{"formula": "orthorhombic (Pca2_1) Hf0.5Zr0.5O2(001) ferroelectric capacitor with Mo(110) electrodes at zero bias", "case": "8 cation planes thick, ordered alloy, bcc Mo strained to fit the film, abrupt single-domain model, polarization counted from cubic fluorite, with 1/2 O removed and 1/2 F added for each outermost cation at its top interface, polarized toward the top interface, at the interface that the polarization points toward", "xc": "r2SCAN+rVV10", "remark": "not checked against measurements", "N_contacts/A for O(film)–Mo(electrode) [per nm²]": 5.0, "length of the shortest contact between oxygen in the film and molybdenum in the electrode [angstrom]": 2.09, "avg. contact length, film O to electrode Mo [angstrom]": 2.18, "N_contacts/A for F(film)–Mo(electrode) [per nm²]": 3.8, "length of the shortest contact between fluorine in the film and molybdenum in the electrode [angstrom]": 2.23, "avg. contact length, film F to electrode Mo [angstrom]": 2.31}